Q: What does r2SCAN meta-GGA give for a Ga atom (bonded to 4 O; 3.71 Å from the defect) at an O vacancy holding one H (charge -1; as H on metal; the missing O was bonded to 2 In, 1 Ga and 1 Zn; nearest metals In at 1.3 Å, In at 2.1 Å, Ga at 2.3 Å, Zn at 2.7 Å and Ga at 3.4 Å) in amorphous InGaZnO₄ generated with a cooling rate of 3 K/ps (remark: not checked against measurements; a learned potential made the glass; metals trap two of the electrons, and in HSE06 such forms are almost never as stable as charge +1; without the cell's charged background, about 0.2 eV higher per unit of positive charge; with the core hole its sign may differ)?
A: The initial-state Ga 1s core-level shift (CLS) from the mean Ga binding energy in the defect-free film is 0.11 eV and the ΔEB(Ga 1s, initial state) with respect to the same site in the defect-free cell is 0.20 eV.

Task: estimate the r2SCAN meta-GGA result for a Ga atom (bonded to 5 O; 3.88 Å from the defect) at an O vacancy (charge +2; the missing O was bonded to 3 Ga; nearest metals Ga at 2.2 Å, Ga at 2.3 Å, Ga at 2.7 Å, Ga at 3.3 Å and Ga at 3.8 Å) in Ga₂O₃ in the amorphous state (remark: not checked against measurements; a learned potential made the glass; without the cell's charged background, about 0.2 eV higher per unit of positive charge; with the core hole its sign may differ).
Answer: initial-state Ga 1s core-level shift (CLS) from the mean Ga binding energy in the defect-free film 0.21 eV and ΔEB(Ga 1s, initial state) with respect to the same site in the defect-free cell 0.47 eV

Task: estimate the r2SCAN meta-GGA result for a Ga atom (bonded to 4 O; 2.70 Å from the defect) at an O vacancy (charge +2; the missing O was bonded to 2 Ga and 1 Zn; nearest metals Zn at 2.7 Å, Ga at 2.7 Å, Ga at 3.1 Å, Zn at 3.7 Å and Ga at 3.8 Å) in amorphous Ga-Zn oxide (Ga:Zn = 1:1) (remark: not checked against measurements; a learned potential made the glass; without the cell's charged background, about 0.2 eV higher per unit of positive charge; with the core hole its sign may differ).
Answer: initial-state Ga 1s core-level shift (CLS) from the mean Ga binding energy in the defect-free film 0.68 eV and ΔEB(Ga 1s, initial state) with respect to the same site in the defect-free cell 0.37 eV

Task: estimate the r2SCAN meta-GGA result for a Ga atom (bonded to 4 O; 3.81 Å from the defect) at interstitial H (charge -1; as H on metal; nearest metals Ga at 1.7 Å, Ga at 1.8 Å, Ga at 2.3 Å, Ga at 2.8 Å and In at 3.3 Å) in amorphous In-Ga-O with In:Ga = 1:5 (remark: not checked against measurements; a learned potential made the glass; usually not the lowest form at this charge; without the cell's charged background, about 0.2 eV higher per unit of positive charge; with the core hole its sign may differ).
Answer: initial-state Ga 1s core-level shift (CLS) from the mean Ga binding energy in the defect-free film -0.17 eV and ΔEB(Ga 1s, initial state) with respect to the same site in the defect-free cell -0.07 eV

Task: estimate the r2SCAN meta-GGA result for a Ga atom (bonded to 4 O; 3.95 Å from the defect) at interstitial H (charge -1; as H on metal; nearest metals In at 1.7 Å, Ga at 2.9 Å, In at 3.0 Å, In at 3.4 Å and In at 3.4 Å) in amorphous In-Ga-Zn oxide (In:Ga:Zn = 3:1:2) (remark: not checked against measurements; a learned potential made the glass; usually not the lowest form at this charge; without the cell's charged background, about 0.2 eV higher per unit of positive charge; with the core hole its sign may differ).
Answer: initial-state Ga 1s core-level shift (CLS) from the mean Ga binding energy in the defect-free film 0.33 eV and ΔEB(Ga 1s, initial state) with respect to the same site in the defect-free cell -0.03 eV

Q: What does r2SCAN meta-GGA give for a Ga atom (bonded to 4 O; 3.98 Å from the defect) at an O vacancy holding one H (charge +1; as H on metal; the missing O was bonded to 1 In and 2 Ga; nearest metals Ga at 1.7 Å, In at 2.2 Å, Ga at 2.8 Å, In at 3.4 Å and Ga at 3.6 Å) in amorphous In-Ga-O with In:Ga = 1:1 (remark: not checked against measurements; a learned potential made the glass; includes a lasting rearrangement of the glass; without the cell's charged background, about 0.2 eV higher per unit of positive charge; with the core hole its sign may differ)?
A: The initial-state Ga 1s core-level shift (CLS) from the mean Ga binding energy in the defect-free film is -0.18 eV and the ΔEB(Ga 1s, initial state) with respect to the same site in the defect-free cell is -0.22 eV.

Task: estimate the r2SCAN meta-GGA result for a Ga atom (bonded to 5 O; to 4 O without the defect; 3.51 Å from the defect) at an O vacancy (charge +2; the missing O was bonded to 3 Ga; nearest metals Ga at 1.7 Å, Ga at 1.9 Å, Zn at 3.1 Å, Zn at 3.3 Å and Ga at 3.4 Å) in In-Ga-Zn oxide (amorphous, 1:3:2 metal atomic ratio) (remark: not checked against measurements; a learned potential made the glass; includes a lasting rearrangement of the glass; without the cell's charged background, about 0.2 eV higher per unit of positive charge; with the core hole its sign may differ).
Answer: initial-state Ga 1s core-level shift (CLS) from the mean Ga binding energy in the defect-free film -0.19 eV and ΔEB(Ga 1s, initial state) with respect to the same site in the defect-free cell -0.32 eV

Q: What does r2SCAN meta-GGA give for a Ga atom (bonded to 5 O; 3.80 Å from the defect) at an O vacancy holding one H (charge +1; as H on metal; the missing O was bonded to 1 In, 1 Ga and 1 Zn; nearest metals Ga at 1.8 Å, In at 2.1 Å, Zn at 2.5 Å, Ga at 2.8 Å and Zn at 3.4 Å) in In-Ga-Zn oxide (amorphous, 1:2:1 metal atomic ratio) (remark: not checked against measurements; a learned potential made the glass; without the cell's charged background, about 0.2 eV higher per unit of positive charge; with the core hole its sign may differ)?
A: The initial-state Ga 1s core-level shift (CLS) from the mean Ga binding energy in the defect-free film is -0.26 eV and the ΔEB(Ga 1s, initial state) with respect to the same site in the defect-free cell is 0.04 eV.

Task: estimate the r2SCAN meta-GGA result for a Ga atom (bonded to 4 O; 3.09 Å from the defect) at interstitial H (charge +1; as a hydroxyl; nearest metals Zn at 2.5 Å, Zn at 2.7 Å, Zn at 2.8 Å, Ga at 2.8 Å and Ga at 3.1 Å) in amorphous Ga-Zn-O with Ga:Zn = 1:2 (remark: not checked against measurements; a learned potential made the glass; includes a lasting rearrangement of the glass; without the cell's charged background, about 0.2 eV higher per unit of positive charge; with the core hole its sign may differ).
Answer: initial-state Ga 1s core-level shift (CLS) from the mean Ga binding energy in the defect-free film -0.34 eV and ΔEB(Ga 1s, initial state) with respect to the same site in the defect-free cell 0.13 eV

Q: What does r2SCAN meta-GGA give for a Ga atom (bonded to 4 O; 3.39 Å from the defect) at an O vacancy holding one H (charge -1; as H on metal; the missing O was bonded to 3 Ga; nearest metals Ga at 1.4 Å, Ga at 1.6 Å, Ga at 2.2 Å, Ga at 3.4 Å and Zn at 3.4 Å) in amorphous Ga-Zn-O with Ga:Zn = 2:1 (remark: not checked against measurements; a learned potential made the glass; metals trap two of the electrons, and in HSE06 such forms are almost never as stable as charge +1; without the cell's charged background, about 0.2 eV higher per unit of positive charge; with the core hole its sign may differ)?
A: The initial-state Ga 1s core-level shift (CLS) from the mean Ga binding energy in the defect-free film is -0.14 eV and the ΔEB(Ga 1s, initial state) with respect to the same site in the defect-free cell is -0.03 eV.

Q: What does r2SCAN meta-GGA give for a Ga atom (bonded to 4 O; 3.77 Å from the defect) at interstitial H (charge -1; as a hydroxyl; nearest metals Zn at 2.5 Å, Zn at 2.6 Å, In at 2.6 Å, In at 2.8 Å and Ga at 2.8 Å) in In-Ga-Zn oxide (amorphous, 2:1:1 metal atomic ratio) (remark: not checked against measurements; a learned potential made the glass; metals trap two of the electrons, and in HSE06 such forms are almost never as stable as charge +1; includes a lasting rearrangement of the glass; without the cell's charged background, about 0.2 eV higher per unit of positive charge; with the core hole its sign may differ)?
A: The initial-state Ga 1s core-level shift (CLS) from the mean Ga binding energy in the defect-free film is -0.17 eV and the ΔEB(Ga 1s, initial state) with respect to the same site in the defect-free cell is 0.08 eV.

Task: estimate the r2SCAN meta-GGA result for a Ga atom (bonded to 4 O; 3.71 Å from the defect) at an O vacancy (charge 0; the missing O was bonded to 1 In, 1 Ga and 2 Zn; nearest metals Ga at 1.7 Å, Zn at 1.9 Å, Zn at 2.0 Å, In at 2.9 Å and Ga at 3.2 Å) in amorphous In-Ga-Zn oxide (In:Ga:Zn = 4:2:3) (remark: not checked against measurements; a learned potential made the glass; with the core hole its sign may differ).
Answer: initial-state Ga 1s core-level shift (CLS) from the mean Ga binding energy in the defect-free film -0.21 eV and ΔEB(Ga 1s, initial state) with respect to the same site in the defect-free cell 0.16 eV

Q: What does r2SCAN meta-GGA give for a Ga atom (bonded to 4 O; 2.95 Å from the defect) at interstitial H (charge +1; as a hydroxyl; nearest metals In at 2.7 Å, In at 2.8 Å, In at 2.8 Å, Ga at 3.0 Å and In at 3.2 Å) in amorphous In-Ga-O with In:Ga = 3:1 (remark: not checked against measurements; a learned potential made the glass; includes a lasting rearrangement of the glass; without the cell's charged background, about 0.2 eV higher per unit of positive charge; with the core hole its sign may differ)?
A: The initial-state Ga 1s core-level shift (CLS) from the mean Ga binding energy in the defect-free film is -0.23 eV and the ΔEB(Ga 1s, initial state) with respect to the same site in the defect-free cell is 0.04 eV.

Task: estimate the r2SCAN meta-GGA result for a Ga atom (neighbours O at 1.80, 1.84, 1.88 and 1.88 Å; nearest metal Zn at 2.83 Å; 2.07 Å from the defect) at an O vacancy (charge +2; the missing O was bonded to 3 In and 1 Ga; nearest metals Ga at 2.1 Å, In at 2.5 Å, In at 2.5 Å, In at 2.7 Å and In at 3.3 Å) in In-Ga-Zn oxide (amorphous, 3:1:1 metal atomic ratio) (remark: not checked against measurements; a learned potential made the glass; without the cell's charged background, about 0.2 eV higher per unit of positive charge; with the core hole its sign may differ).
Answer: initial-state Ga 1s core-level shift (CLS) from the mean Ga binding energy in the defect-free film 0.38 eV and ΔEB(Ga 1s, initial state) with respect to the same site in the defect-free cell 0.31 eV

Task: estimate the r2SCAN meta-GGA result for a Ga atom (bonded to 4 O; 3.99 Å from the defect) at an O vacancy (charge +2; the missing O was bonded to 1 In, 1 Ga and 2 Zn; nearest metals Zn at 2.4 Å, In at 2.4 Å, Zn at 2.6 Å, Ga at 2.8 Å and Ga at 3.6 Å) in In-Ga-Zn oxide (amorphous, 1:1:2 metal atomic ratio) (remark: not checked against measurements; a learned potential made the glass; includes a lasting rearrangement of the glass; without the cell's charged background, about 0.2 eV higher per unit of positive charge; with the core hole its sign may differ).
Answer: initial-state Ga 1s core-level shift (CLS) from the mean Ga binding energy in the defect-free film 0.04 eV and ΔEB(Ga 1s, initial state) with respect to the same site in the defect-free cell 0.12 eV

Q: What does r2SCAN meta-GGA give for a Ga atom (bonded to 4 O; 3.42 Å from the defect) at an O vacancy (charge +2; the missing O was bonded to 1 In and 3 Zn; nearest metals Zn at 2.4 Å, Zn at 2.4 Å, Zn at 2.4 Å, In at 2.6 Å and Zn at 3.1 Å) in amorphous In-Ga-Zn oxide (In:Ga:Zn = 1:1:4) (remark: not checked against measurements; a learned potential made the glass; includes a lasting rearrangement of the glass; without the cell's charged background, about 0.2 eV higher per unit of positive charge; with the core hole its sign may differ)?
A: The initial-state Ga 1s core-level shift (CLS) from the mean Ga binding energy in the defect-free film is 0.17 eV and the ΔEB(Ga 1s, initial state) with respect to the same site in the defect-free cell is 0.07 eV.

Q: What does r2SCAN meta-GGA give for a Ga atom (bonded to 4 O; 3.40 Å from the defect) at interstitial H (charge +1; as a hydroxyl; nearest metals Ga at 2.4 Å, Ga at 2.5 Å, Ga at 2.8 Å, Ga at 2.8 Å and In at 3.2 Å) in In-Ga-Zn oxide (amorphous, 2:3:1 metal atomic ratio) (remark: not checked against measurements; a learned potential made the glass; without the cell's charged background, about 0.2 eV higher per unit of positive charge; with the core hole its sign may differ)?
A: The initial-state Ga 1s core-level shift (CLS) from the mean Ga binding energy in the defect-free film is 0.56 eV and the ΔEB(Ga 1s, initial state) with respect to the same site in the defect-free cell is 0.07 eV.

Q: What does r2SCAN meta-GGA give for a Ga atom (bonded to 4 O; 3.84 Å from the defect) at an O vacancy (charge +2; the missing O was bonded to 4 In; nearest metals In at 2.4 Å, In at 2.6 Å, In at 2.6 Å, In at 2.7 Å and Ga at 3.8 Å) in In-Ga-Zn oxide (amorphous, 3:2:1 metal atomic ratio) (remark: not checked against measurements; a learned potential made the glass; without the cell's charged background, about 0.2 eV higher per unit of positive charge; with the core hole its sign may differ)?
A: The initial-state Ga 1s core-level shift (CLS) from the mean Ga binding energy in the defect-free film is -0.15 eV and the ΔEB(Ga 1s, initial state) with respect to the same site in the defect-free cell is 0.02 eV.

Task: estimate the r2SCAN meta-GGA result for a Ga atom (bonded to 4 O; 2.67 Å from the defect) at interstitial H (charge -1; as H on metal; nearest metals Ga at 1.6 Å, Zn at 2.5 Å, Ga at 2.7 Å, In at 2.9 Å and In at 3.3 Å) in In-Ga-Zn oxide (amorphous, 1:4:1 metal atomic ratio) (remark: not checked against measurements; a learned potential made the glass; usually not the lowest form at this charge; without the cell's charged background, about 0.2 eV higher per unit of positive charge; with the core hole its sign may differ).
Answer: initial-state Ga 1s core-level shift (CLS) from the mean Ga binding energy in the defect-free film 0.03 eV and ΔEB(Ga 1s, initial state) with respect to the same site in the defect-free cell -0.22 eV

Q: What does r2SCAN meta-GGA give for a Ga atom (bonded to 6 O; 3.44 Å from the defect) at an O vacancy (charge +2; the missing O was bonded to 2 In and 2 Ga; nearest metals Ga at 2.2 Å, In at 2.6 Å, In at 2.7 Å, Ga at 2.7 Å and Ga at 3.4 Å) in amorphous In-Ga oxide (In:Ga = 2:1) (remark: not checked against measurements; a learned potential made the glass; without the cell's charged background, about 0.2 eV higher per unit of positive charge; with the core hole its sign may differ)?
A: The initial-state Ga 1s core-level shift (CLS) from the mean Ga binding energy in the defect-free film is 0.07 eV and the ΔEB(Ga 1s, initial state) with respect to the same site in the defect-free cell is 0.06 eV.

Task: estimate the r2SCAN meta-GGA result for a Ga atom (bonded to 4 O; 2.59 Å from the defect) at interstitial H (charge -1; as a hydroxyl; nearest metals Zn at 2.5 Å, In at 2.6 Å, Ga at 2.6 Å, Zn at 2.6 Å and Zn at 2.7 Å) in In-Ga-Zn oxide (amorphous, 2:1:2 metal atomic ratio) (remark: not checked against measurements; a learned potential made the glass; it may ionize in a larger cell; metals trap two of the electrons, and in HSE06 such forms are almost never as stable as charge +1; without the cell's charged background, about 0.2 eV higher per unit of positive charge; with the core hole its sign may differ).
Answer: initial-state Ga 1s core-level shift (CLS) from the mean Ga binding energy in the defect-free film 0.28 eV and ΔEB(Ga 1s, initial state) with respect to the same site in the defect-free cell -0.06 eV

Q: What does r2SCAN meta-GGA give for a Ga atom (bonded to 5 O; 3.76 Å from the defect) at interstitial H (charge -1; as a hydroxyl; nearest metals In at 2.3 Å, Zn at 2.4 Å, In at 2.6 Å, In at 2.7 Å and In at 3.4 Å) in In-Ga-Zn oxide (amorphous, 4:1:1 metal atomic ratio) (remark: not checked against measurements; a learned potential made the glass; it may ionize in a larger cell; metals trap two of the electrons, and in HSE06 such forms are almost never as stable as charge +1; includes a lasting rearrangement of the glass; without the cell's charged background, about 0.2 eV higher per unit of positive charge; with the core hole its sign may differ)?
A: The initial-state Ga 1s core-level shift (CLS) from the mean Ga binding energy in the defect-free film is -0.19 eV and the ΔEB(Ga 1s, initial state) with respect to the same site in the defect-free cell is -0.14 eV.

Task: estimate the r2SCAN meta-GGA result for a Ga atom (bonded to 4 O; 2.72 Å from the defect) at interstitial H (charge -1; as a hydroxyl; nearest metals In at 2.6 Å, Ga at 2.7 Å, In at 2.8 Å, In at 2.9 Å and In at 2.9 Å) in In-Ga-Zn oxide (amorphous, 2:2:1 metal atomic ratio) (remark: not checked against measurements; a learned potential made the glass; the structure isn't a minimum in HSE06; metals trap two of the electrons, and in HSE06 such forms are almost never as stable as charge +1; includes a lasting rearrangement of the glass; without the cell's charged background, about 0.2 eV higher per unit of positive charge; with the core hole its sign may differ).
Answer: initial-state Ga 1s core-level shift (CLS) from the mean Ga binding energy in the defect-free film -0.11 eV and ΔEB(Ga 1s, initial state) with respect to the same site in the defect-free cell 0.01 eV

Q: What does r2SCAN meta-GGA give for a Ga atom (with a share of the trapped electrons; neighbours O at 1.94, 2.00 and 2.02 Å; nearest metal Zn at 2.40 Å; 3.71 Å from the defect) at interstitial H (charge -1; as a hydroxyl; nearest metals Ga at 2.4 Å, Ga at 2.6 Å, Ga at 2.6 Å, Ga at 2.8 Å and Zn at 2.8 Å) in amorphous Ga-Zn oxide (Ga:Zn = 5:1) (remark: not checked against measurements; a learned potential made the glass; it may ionize in a larger cell; metals trap two of the electrons, and in HSE06 such forms are almost never as stable as charge +1; includes a lasting rearrangement of the glass; without the cell's charged background, about 0.2 eV higher per unit of positive charge; with the core hole its sign may differ)?
A: The initial-state Ga 1s core-level shift (CLS) from the mean Ga binding energy in the defect-free film is -0.39 eV and the ΔEB(Ga 1s, initial state) with respect to the same site in the defect-free cell is -0.54 eV.